Computed values

hexagonal boron nitride, H_i-V_B pair, at the measured lattice, charge 0, spin 1, about C2v symmetry by PBEsol on HSE06 geometries → sum of B atomic spin populations 0.08 electrons, sum of H atomic spin populations 0.09 electrons, sum of N atomic spin populations 1.83 electrons